{"formula": "Rh(CF₃C(O)CC(CF₃)O) adspecies on (211)-oriented Rh", "xc": "r²SCAN+rVV10//rev-vdW-DF2", "remark": "the same calculation in rev-vdW-DF2 missed its lab check; the slab's lower magnetic state isn't used", "formation energy w.r.t. Rh(s) + H₂O(g) + CH₄(g) + HF(g) + H₂(g) [eV]": 9.43}
{"formula": "Si (silicon)", "case": "substitutional Au paired with interstitial O, charge 0, Cs symmetry, atom: the defect's O, with 2 Si as neighbours", "xc": "DFT-r2SCAN", "highest single-atom vibrational wavenumber with all other atoms frozen [1/cm]": 973, "Einstein wavenumber along the intermediate principal axis (all other atoms fixed) [1/cm]": 222, "lowest vibrational wavenumber from the single-atom partial Hessian (all other atoms frozen) [1/cm]": 155}
{"formula": "SiN:H (amorphous, H content 20 at.%, model Si₄₄N₆₂H₂₆)", "case": "reaction Si-N + H2S → Si-SH + H-N of one molecule with one Si-N bond, for one 1.75 Å Si–N linkage taken as typical, its attacked Si starting with 4 bonds to N and its outgoing N with 3 to Si at 112° and 124° to the linkage, once the molecule has reacted", "xc": "r²SCAN+rVV10", "remark": "the glass is a bond-switching model; other bonds change too; the attacked bond doesn't fully break", "internuclear distance r between the attacked silicon and the leaving nitrogen [Å]": 1.91, "distance of the molecule's sulfur atom from the attacked silicon atom [Å]": 2.45, "separation between the incoming molecule's S and the transferred H [Å]": 2.58, "internuclear distance r from the migrating H to the leaving-group N [Å]": 1.03}
{"formula": "a-In-Ga-O (cation ratio In:Ga = 1:1)", "case": "In atom (bonded to 5 O at 2.06 to 2.15 Å), pristine, quenched model 1", "xc": "DFT-r2SCAN", "remark": "such values missed their lab check, which had only other elements; a learned potential made the glass", "¹¹⁵In C_Q [MHz]": 260, "electric field gradient asymmetry parameter": 0.66}
{"formula": "gaseous AuMe3(PEt3)", "xc": "ωB97M-V//PBE0-D3(BJ)", "ground-state multiplicity": 1}
{"formula": "oxygen-deficient Bi-doped rutile TiO₂ (2 Ti-site Bi and 1 O vacancy in 16 f.u.)", "case": "lowest-energy arrangement identified, zero stress, space group Cm (No. 8)", "xc": "r²SCAN+rVV10", "remark": "not checked against measurements; the rutile cell can't hold a distortion that may lower it", "O character of the VBM": 0.62, "Bi character of the VBM": 0.25, "Ti character of the VBM": 0.13, "titanium character of the conduction-band-edge states": 0.89, "oxygen character of the conduction-band-edge states": 0.06}
{"formula": "baddeleyite-type (P21/c) HfO₂ with 12.5% W substitution and 6.25% charge-compensating vacancies, both as a share of cation sites", "case": "relaxed lattice parameters and positions (zero stress), one Hf₂₆W₄O₆₄ SQS, no configurational averaging", "xc": "r²SCAN+rVV10", "remark": "not checked against measurements", "Hill-averaged bulk modulus [GPa]": 164, "shear modulus G (VRH) [GPa]": 85}
{"formula": "a-In-Ga-O (cation ratio In:Ga = 2:1)", "case": "O atom (bonded to 2 In and 1 Ga; 1.63 Å from the defect) at interstitial H (charge -1; as a hydroxyl; nearest metals In at 2.5 Å, Ga at 2.5 Å, In at 2.6 Å, In at 2.6 Å and In at 2.9 Å)", "xc": "DFT-r2SCAN", "remark": "such values missed their lab check; a learned potential made the glass; it may ionize in a larger cell; metals trap two of the electrons, and in HSE06 such forms are almost never as stable as charge +1; includes a lasting rearrangement of the glass", "¹⁷O NMR quadrupolar coupling parameter C_Q [MHz]": 4.60, "electric field gradient asymmetry parameter": 0.43}
{"formula": "aqueous cleavage of the Si-O bond of Si(OH)3-OB(OH)3⁻ (a cluster model of borosilicate glass) by water (helped by H3PO4)", "case": "associative attack at 1 molar etchant, with 3 more water molecules included explicitly", "xc": "ωB97M-V/SMD//B3LYP-D4", "remark": "this method missed its lab check; the change with temperature is unreliable", "free energy of activation ΔG_act (80 °C, max. rise from reactants or any prior minimum) [kJ/mol]": 75.9, "per-bond log10 TST rate (rate in s⁻¹) for 1 M etchant at T = 80 °C": 1.6, "free energy of activation ΔG_act (160 °C, max. rise from reactants or any prior minimum) [kJ/mol]": 89.4, "per-bond log10 TST rate (rate in s⁻¹) for 1 M etchant at T = 160 °C": 2.2}
{"formula": "MgO (magnesium oxide)", "case": "interstitial Li, in the q = +1 charge state", "xc": "DFT-r2SCAN", "onsite force constant Φ_ii of the lithium atom along any direction [eV/Å²]": 14.6}
{"formula": "aqueous-phase rupture of the Si–Ge linkage in SiH₂(GeH₃)-GeH₃, a cluster mimicking SiGe, by OH⁻ in the presence of N(CH₃)₄⁺", "case": "explicit solvation by 3 extra waters, 1 molar etchant in preassociated form, associative channel", "xc": "ωB97M-V/SMD//B3LYP-D4", "remark": "this method missed its lab check; a structure keeps a stray imaginary mode; the vibrations don't confirm a saddle", "relative electronic energy of TS1 (Si–O bond forming, separated reactants = 0) [kJ/mol]": -21.2}
{"formula": "W_Ru defect 1.3 Å beneath the Al-terminated (100) surface of RuAl", "xc": "rev-vdW-DF2", "remark": "this method missed its lab check on pure metals", "substitution energy E_sub (W on the Ru site, elemental solid reference states) [eV]": 2.17, "E_seg (vs. equivalent site 4.3 Å deep, negative when this site is preferred) [eV]": 0.89}
{"formula": "Si-terminated hexagonal MoSi₂(101̄1) surface with a layer of adsorbed P atoms", "case": "cell cross-section 1.07 nm^2", "xc": "r²SCAN+rVV10//rev-vdW-DF2", "remark": "not checked against measurements", "average formation energy per adsorbate at a coverage of 0.9 nm⁻², relative to gas-phase PH₃ and H₂ [eV]": -1.35, "average formation energy per adsorbate at a coverage of 3.7 nm⁻², relative to gas-phase PH₃ and H₂ [eV]": -1.18, "average formation energy per adsorbate at a coverage of 5.6 nm⁻², relative to gas-phase PH₃ and H₂ [eV]": -1.00}
{"formula": "β-Si3N4(0001) with 6.0 F and 6.0 NH per nm²", "case": "recoil ejection of H from the surface, kick along the outward normal to the H atom, which has 1 H-N bond to the surface and lies 0.45 Å below the highest atom, 1.50 nm² cell at 0 K", "xc": "HSE06 on r²SCAN geometries", "remark": "not checked against measurements", "neutral H removal energy at frozen geometry [eV]": 5.13}
{"formula": "a-SiO₂ with an OH site density of 4.1 sites/nm²", "case": "reaction O-H* + MoO2Cl2 → O-MoO2Cl* + HCl at a full inhibitor layer of tris(dimethylamino)(methyl)silane (bound by SiMe(NMe2)3 + H* → SiC5H15N2* + C2H7N; 1.4 per nm²), less one molecule per cell,, simulation cell cross-section 1.45 nm²", "xc": "HSE06-D3(BJ)//r²SCAN+rVV10", "remark": "not checked against measurements; one patch of a glass that a learned potential made; the slab has a lower form", "TS energy relative to separated reactants [eV]": -0.20, "ΔE‡ (from the adsorbed state) [eV]": 0.76, "E(adsorbed products) − E(separated reactants) [eV]": -0.76, "ΔE_rxn (separated reactants → separated products) [eV]": -0.21}
{"formula": "(0001)-oriented ruthenium with 4.0 × 10¹⁴ hydrogen atoms/cm² added to its bare surface", "case": "recoil ejection of H from the surface, outermost surface H, 3-fold coordinated to Ru, kicked straight out along the normal, lateral cell area 0.76 nm², 0 K", "xc": "r²SCAN molecular dynamics", "remark": "this method missed its lab check on differences between elements' cohesive energies", "recoil energy at the ejection threshold [eV]": 3.03, "ratio of the threshold recoil energy T_th to the fixed-atom removal energy E_rem": 1.00}
{"formula": "gas-phase reaction Si(nBu)(OMe)3 → SiH(OMe)3 + C4H8", "case": "C4H8: 1-butene", "xc": "CCSD(T)//PBE0-D3(BJ)", "remark": "not checked against measurements", "ΔH‡ (298 K), one step [kJ/mol]": 325.9}
{"formula": "gas-phase dissociative electron attachment e⁻ + nPrNH2 → CH3CH2CH2NH + H⁻", "case": "parent molecule: propylamine", "xc": "PBE0-D3(BJ)//ωB97X-D3(BJ)", "remark": "not checked against measurements", "0 K thermochemical threshold energy [eV]": 3.46}
{"formula": "Ga₂O₃ with an amorphous structure", "case": "O atom (bonded to 3 Ga at 1.83 to 1.99 Å) (the lower in coupling of 2 such), pristine, quenched model 4", "xc": "HSE06 on r²SCAN geometries", "remark": "such values missed their lab check; a learned potential made the glass", "¹⁷O NMR quadrupolar coupling parameter C_Q [MHz]": 5.16}
{"formula": "Co(PF₂)_ads → Co_ads + PF₂_ads step on the Al/Co-terminated CoAl(110) surface", "xc": "harmonic transition-state theory on rev-vdW-DF2", "remark": "this method missed its lab check on barriers", "log₁₀ of the forward rate constant k_f (s⁻¹) at 200 °C": 11.2, "log₁₀ of the forward rate constant k_f (s⁻¹) at 300 °C": 11.4, "log₁₀ of the forward rate constant k_f (s⁻¹) at 400 °C": 11.6}
{"formula": "Co-doped monoclinic HfO₂ (P21/c) with Co on 3.12% of cation sites and charge-compensating vacancies on 1.56% of O sites", "case": "relaxed lattice parameters and positions (zero stress), one Hf₃₁CoO₆₃ SQS, no configurational averaging", "xc": "DFT-PBEsol", "remark": "not checked against measurements", "average ion-clamped dielectric constant ε_∞": 4.97}
{"formula": "amorphous In-Ga-Zn-O (In:Ga:Zn = 1:3:2)", "case": "O atom (bonded to 2 Ga and 1 Zn; 2.83 Å from the defect) at interstitial H (charge -1; as H on metal; nearest metals Ga at 1.6 Å, Zn at 1.8 Å, Ga at 3.0 Å, Ga at 3.3 Å and Zn at 3.4 Å)", "xc": "DFT-r2SCAN", "remark": "such values missed their lab check; a learned potential made the glass; usually not the lowest form at this charge", "¹⁷O NMR quadrupolar coupling parameter C_Q [MHz]": 5.97, "electric field gradient asymmetry parameter": 0.24}
{"formula": "AlN(0001) with Al on-top site coverages θ(NH₂) = 0.75 and θ(NH₃) = 0.25", "case": "band of the rock of NH2 bonded to Al (mixed with the wag of NH2 bonded to Al; rock of NH3 bonded to Al; the highest in wavenumber of 3 such; 5 modes per cell), supercell cross-section 1.0 nm²", "xc": "DFT-PBEsol", "remark": "the slab has an unscreened polarization field", "intensity-weighted harmonic frequency ΣI_iω_i/ΣI_i [1/cm]": 822}
{"formula": "TiO₂ in the anatase structure", "case": "(112) film, -2% epitaxial strain, C2/c phase, ideal anatase axes, a ≤ b", "xc": "DFT (LDA)", "remark": "the same calculation in PBEsol on the r2SCAN+rVV10 structure missed its lab check", "optical relative permittivity parallel to a": 6.92, "high-frequency relative permittivity ε_∞ in the b direction": 6.92, "high-frequency relative permittivity parallel to the c axis": 6.27}